hydroxylated m-ZrO$_2$(001) surface at a bridging OH coverage of 7.5 nm⁻², band of the O-H stretch of hydrogen-bonded OH bonded to two Zr (3 modes per cell) at the reacting site before the step O-H* + MoO2Cl2 → O-MoO2Cl* + HCl, 1.1 nm² cell by PBEsol (remark: not checked against measurements) => out-of-plane IR intensity per cell 7.9 km/mol
initial complex of Mo(CH$_3$)$_2$F$_4$ with Al(CH$_3$)$_3$ on the gas-phase ligand-exchange pathway to Mo(CH$_3$)$_3$F$_3$ + Al(CH$_3$)$_2$F, singlet by PBE0-D3(BJ)//ωB97X-D3(BJ) (remark: not checked against measurements) => H$_{rel}$ (298 K, separated reactants as zero) -56.6 kJ mol⁻¹
alpha-Al2O3 (space group R-3c), C on O's site next to Ca on Al's site, charge +1, atom: C with 2 O at 1.51 to 1.56 Å, 2 Al at 1.92 to 1.93 Å and 1 Ca at 2.46 Å, part of the defect by r²SCAN ΔSCF (remark: such values missed their lab check) => initial-state contribution to the C 1s core-level shift relative to substitutional C on the Al site in charge state +1 -5.71 eV
shorted FeCAP made of (001)-oriented Pca21 HfO$_2$ and Mo(110) electrodes, 8 cation planes thick, bcc Mo strained to fit the film, abrupt single-domain model, polarization counted from cubic fluorite, with 1 O added for each outermost cation at its top interface, polarized toward the top interface by PBEsol on r²SCAN+rVV10 geometries (remark: not checked against measurements; an energy is sensitive to the k-mesh; includes any change in the interface's reconstruction) => O insertion energy at the stoichiometric interface (μ$_O$ from O$_2$ at 0 K, no correction applied) -4.02 eV per O added
InSb (space group F-43m) doped with 4.5×10²⁰ cm⁻³ Cd occupying 3.12% of the In sublattice, periodic array of neutral dopants, at the undoped r2SCAN+rVV10 lattice, no spin-orbit coupling by TASK on r²SCAN geometries (remark: not checked against measurements) => v$_{doped}$/v$_{undoped}$ (band velocity at the Fermi surface, supercell folding corrected) 0.99, unfolded spectral weight at the Fermi wave vector k$_F$ 96 %, site-projected band weight on Cd (Fermi surface) 1.5 %, site-projected band weight at the Fermi surface (replaced atom, before doping) 0.6 %
AB thermal ALD cycle for Ni on Ni(111) with A = Ni(Me-amd)2 and B = H$_2$, doses: 10 Pa for 2 s then 100 Pa for 10 s, with 5 s purges, Me-amd: N,N'-dimethylacetamidinate by a mean-field microkinetic model on r²SCAN+rVV10//rev-vdW-DF2 (worse than guessing on published processes) (remark: this model missed its lab check; the model has no sink for the precursor's carbon, so any that stays limits growth; self-limited growth) => net Ni growth per cycle at 300 °C 0.28 atoms/nm², net Ni growth per cycle at 400 °C 2.3 atoms/nm²
gas-phase protolysis Nb((CH3)3CN)(N(CH3)2)3 + H2O2 → Nb((CH3)3CN)(N(CH3)2)2(OOH) + HN(CH3)2 by PBE0-D3(BJ)//ωB97X-D3(BJ) (remark: the same calculation in ωB97M-V missed its lab check on activation energies; part of the path wasn't followed, so the barrier may be higher) => enthalpy of the singlet transition state relative to the separated reactants at 298 K -37.3 kJ mol⁻¹
ZnInGaO4 (space group R3m), interstitial Al, ordered model, charge +3, no free-carrier scattering, 1e20 defects/cm³, averaged over directions by HSE06 (partly with r²SCAN force constants) + T-matrix and Boltzmann transport (remark: the same calculation in r2SCAN missed its lab check on dopants that give free carriers; the defect's scattering is probably a little low; the real, disordered material conducts heat much less well; probably a little high, from the phonon mesh) => suppression of the phonon thermal conductivity at 300 K 39 %, increase in thermal resistivity at 300 K 26 m K/kW
MoSi$_2$ (space group #139), vacancy-mediated migration of Hf, on Mo's site, paired with a vacancy of Mo, rich limits set by the pure elements or spontaneous vacancies, ignoring other compounds by RPBE on r²SCAN geometries (remark: the same calculation in r2SCAN missed its lab check; may not be converged with the cell's size; an upper bound; diffusion in real samples may be far faster) => diffusion activation energy at the equilibrium vacancy concentration under Mo-rich conditions 9.17 eV, diffusion activation energy at the equilibrium vacancy concentration under Si-rich conditions 7.79 eV
non-crystalline Ga-Zn oxide of metal composition Ga:Zn = 1:5, Zn atom (bonded to 4 O; 2.53 Å from the defect) at an O vacancy (charge +2; the missing O was bonded to 4 Zn; nearest metals Zn at 2.1 Å, Zn at 2.4 Å, Zn at 2.5 Å, Zn at 2.5 Å and Zn at 3.0 Å) by r²SCAN (remark: not checked against measurements; a learned potential made the glass; without the cell's charged background, about 0.2 eV higher per unit of positive charge; with the core hole its sign may differ) => Zn 1s binding energy shift without final-state effects, relative to the Zn average in the defect-free film 0.57 eV, initial-state chemical shift of the Zn 1s XPS binding energy from the same atom's defect-free value 0.64 eV
GaP, Sb atom occupying a Ga lattice site, net spin 0 μB at charge +2 and 1 μB at charge +1 by HSE06 (remark: such barriers missed their lab check, and real ones can be far lower) => nonradiative electron capture barrier in the Marcus approximation, charge state +2 before capture 0.77 eV, classical hole capture barrier at charge +1 from the configuration coordinate diagram 0.67 eV, non-radiative hole-capture barrier by Marcus theory, starting from charge state +1 0.61 eV
monoclinic HfO$_2$, complex of a Sn atom occupying a Hf lattice site and a W atom occupying a Hf lattice site, charge -1, spin 1/2, about C1 symmetry, nucleus: Sn with 6 O at 2.06 to 2.39 Å, part of the defect, 3.43 Å from the atom with the most spin by PBEsol on HSE06 geometries (remark: this charge is never the stable one; may be spin-contaminated) => N↑ − N↓ in the atom's Voronoi cell -0.212 electrons
freestanding Hf$_{0.5}$Zr$_{0.5}$O$_2$ membrane with (001) faces and 6 cation layers, derived from the polar oIII polymorph (Pca2_1), polar axis c, Hf and Zr in alternate planes, 1×2 cell, with 2 × (OH⁻ added on the positive face and H⁺ added on the negative face), doped with 1 Ce for Hf per 53 Å² cell, dopants in the middle layers by LDA on r²SCAN+rVV10 geometries (remark: not checked against measurements) => ΔE$_{sol}$ per Ce, C1 CeO$_2$ → m-HfO$_2$ 0.434 eV per Ce
an N dangling bond (backed by two Si) near the interface of Si3N4 on the polar faces of GaN, 5.3 Å into the amorphous Si3N4 from interface 1, the Ga face, (0001), of GaN against Si3N4 by HISS (remark: one site in one model; shallow levels aren't counted) => thermodynamically stable charge state for E$_F$ at the GaN valence band maximum 1 e, stable charge state at the CBM of GaN -1 e
gaseous SeMe(NHtBu), name: (tert-butylamido)(methyl)selenium by ωB97M-V without VV10//ωB97X-D3(BJ) => net dipole moment 0.70 D
InP, complex of a Se atom occupying a P lattice site and a vacancy on the P sublattice, charge +1, spin 1/2, about C1 symmetry, nucleus: P with 4 In at 2.55 to 2.56 Å, 2.55 Å from the atom with the most spin by r²SCAN on HSE06 geometries (remark: this charge is never the stable one; the isotropic part lacks core polarization) => isotropic hfcc a(³¹P) 138 MHz, b(³¹P) (A∥ = a + 2b) 22.5 MHz
β-Ga2O3 (space group C2/m), Au on Ga's site, on the Ga site with 6 O neighbours at a mean 2.00 Å, net spin 0 μB at charge +2 and 1 μB at charge +1 by DD-r²SCAN + one-dimensional multiphonon theory with HSE06 coupling (remark: from an extrapolated curve; other routes probably dominate; depends on where the coupling is taken; such values missed their lab check badly, and real capture can be far faster) => direct multiphonon electron capture cross-section at 300 K, charge state +2 4e-24 cm²
SiO$_2$ on Si$_{0.5}$Ge$_{0.5}$(001) with the in-plane lattice parameter of the Si$_{0.5}$Ge$_{0.5}$ fixed to that of Si, Si dangling bond (backed by two Si and one Ge, a centre of the Pb family) near the interface, 0.9 Å into the Si0.5Ge0.5 from interface 1, total charge +1, reaction: Si-H → bare Si + H in a nearby bond by r²SCAN (remark: one path at one site in one model; the products have a lower arrangement; the same calculation in HSE06 missed its lab check) => E$_{FS}$ relative to neutral passivated site + hole at Si$_{0.5}$Ge$_{0.5}$ VBM 2.19 eV
gaseous InMe(NH3), name: ammine(methyl)indium by G0W0@ωB97X-D3(BJ)//ωB97X-D3(BJ) => binding energy of occupied level 1 counted down from the HOMO, degenerate levels counted once 6.8 eV
HfC (space group Fm-3m), Os migration by the interstitial mechanism by r²SCAN => Bader atomic charge of osmium in the transition-state configuration 0.11 e, transition-state osmium magnetic moment 0 Bohr magnetons, relaxation volume at the saddle point 25.8 Å3, d$_{min}$(Os-C) at the TS 1.93 Å, d$_{min}$(Os-Hf) at the TS 2.21 Å
shorted FeCAP made of (001)-oriented Pca21 Hf$_{0.5}$Zr$_{0.5}$O$_2$ and W(110) electrodes, 8 cation planes thick, ordered alloy, bcc W strained to fit the film, abrupt single-domain model, polarization counted from cubic fluorite, with Pt in place of the metal of the electrode's first plane at its top interface by TASK on r²SCAN+rVV10 geometries (remark: not checked against measurements; an electrode reconstructed; such voltages were far off in lab checks, mostly with the wrong sign) => built-in voltage V$_{bi}$ (top minus bottom electron barrier, D = 0) 0.74 V
β-Si3N4 (space group P63/m), C on Si's site next to C on Si's site, net spin 0 μB at charge 0 and 1 μB at charge -1, in a metastable form at charge -1 by HISS (remark: one charge is never the lowest (negative U); the pair isn't bound at some charges; this method missed its lab check) => (0/-1) thermodynamic transition level above the valence band edge 4.22 eV, (0/-1) thermodynamic transition level below the conduction band edge 2.40 eV
amorphous oxide with a metal composition of In:Ga:Zn = 3:2:1, O atom (bonded to 2 In and 2 Zn; 3.60 Å from the defect) at interstitial H (charge -1; as a hydroxyl; nearest metals Ga at 2.5 Å, In at 2.6 Å, Zn at 2.6 Å, Zn at 3.0 Å and In at 3.1 Å) by HSE06 on r²SCAN geometries (remark: such values missed their lab check; a learned potential made the glass; it may ionize in a larger cell; metals trap two of the electrons, and in HSE06 such forms are almost never as stable as charge +1; includes a lasting rearrangement of the glass) => ¹⁷O quadrupolar coupling constant C_Q -2.82 MHz
non-crystalline Ga-Zn oxide of metal composition Ga:Zn = 5:1, O atom (bonded to 2 Ga and 1 Zn; 2.66 Å from the defect) at an O vacancy (charge +2; the missing O was bonded to 3 Ga; nearest metals Ga at 2.2 Å, Ga at 2.5 Å, Ga at 2.6 Å, Ga at 3.1 Å and Zn at 3.1 Å) by r²SCAN (remark: not checked against measurements; a learned potential made the glass; without the cell's charged background, about 0.2 eV higher per unit of positive charge; with the core hole its sign may differ) => O 1s binding energy shift without final-state effects, relative to the O average in the defect-free film 0.35 eV, initial-state chemical shift of the O 1s XPS binding energy from the same atom's defect-free value 0.04 eV